First-principles data

| Crystal | Symmetry | Case | Functional | Remark | Cleavage energy [J m⁻²] |
|---|---|---|---|---|---|
| S4 Sn1 Zr1 | P2/m, no. 10 | isolated sheet, 2L | PBE+D3(BJ) | - | 0.37 |
| HfZrSe2Te2 | P2/m | sheet, 2 layers | rVV10 | - | 0.42 |
| Cu1 O2 Sn1 | P4mm, no. 99 | isolated sheet, 1 layer thick | PBE+D3(BJ) | - | 0.36 |
| CuCl | P42/ncm | sheet, 3 layers | PBE+D3(BJ) | - | 0.27 |
| ordered InTe0.5Se0.5 | P63mc, no. 186 | isolated sheet, 3L | r2SCAN+D3(BJ) | - | 0.25 |
| Bi2 Sb4 Te9 | C2/m, no. 12 | isolated sheet, 1 layer thick | PBE+D3(BJ) | - | 0.45 |
| Cu1 In1 P2 Se6 | P-31c, no. 163 | isolated sheet, 2L | PBE+D3(BJ) | - | 0.29 |
| Al1 Ga1 O3 | R3m, no. 160 | isolated sheet, 3L | PET-OMAD-S+D3(BJ) (machine-learned potential) | doubtful: the reference from which the result counts may be unsound | 1.36 |
| Se1 Te1 W1 | P-3m1, no. 164 | isolated sheet, 2L | rev-vdW-DF2 | - | 0.38 |
| 1T-HfS2 | P-3m1 | sheet, 1 layer | PBE+D3(BJ) | - | 0.40 |
| 2H graphite (C) | - | isolated sheet, 3L | rev-vdW-DF2 | - | 0.40 |
| beta-ZrNCl | - | isolated sheet, 2L | PBE+D3(BJ) | - | 0.29 |
| 1T-PtSe2 | - | isolated sheet, 1 layer thick | PBE+D3(BJ) | - | 0.65 |
| Bi1 S3 Sb1 | R3m, no. 160 | isolated sheet, 3L | PET-OMat-S+D3(BJ) (machine-learned potential) | - | 0.32 |
| ordered W0.5Mo0.5Se2 | C2/m, no. 12 | isolated sheet, 2L | PBE+D3(BJ) | - | 0.59 |
| As1 B1 | P63/mmc, no. 194 | isolated sheet, 2L | rev-vdW-DF2 | - | 0.33 |
| 1T-HfSe2 | - | isolated sheet, 1 layer thick | PBE+D3(BJ) | - | 0.43 |
| Mo1 S1 Se1 | P63mc, no. 186 | isolated sheet, 5L | SevenNet-l3i5+D3(BJ) (machine-learned potential) | - | 0.54 |
| S1 Sn1 Te1 | P3m1, no. 156 | isolated sheet, 2L | r2SCAN+D3(BJ) | - | 0.34 |
| ReSSe | P-3m1 | sheet, 2 layers | PBE+D3(BJ) | - | 0.76 |
| CdCl2-type MgCl2 | - | isolated sheet, 1 layer thick | PBE+D3(BJ) | - | 0.20 |
| Se1 Ta1 Te1 | R3m, no. 160 | isolated sheet, 1 layer thick | PBE+D3(BJ) | - | 0.62 |
| Hf1 N1 P1 Pb1 | R3m, no. 160 | isolated sheet, 3L | PBE+D3(BJ) | doubtful | 0.74 |
| In1 Te1 | P63/mmc, no. 194 | isolated sheet, 2L | PBE+D3(BJ) | - | 0.30 |